According to ωB97M-V//ωB97X-D3(BJ), the gas-phase complex formed between Ti(CH3)Cl3 and CH3CH(CH3)OH before protolysis releases HCl and leaves Ti(CH3CH(CH3)O)(CH3)Cl2 (in the singlet electronic state) (remark: not checked against measurements) has an enthalpy at 298 K relative to the separated reactants of -52.3 kJ/mol.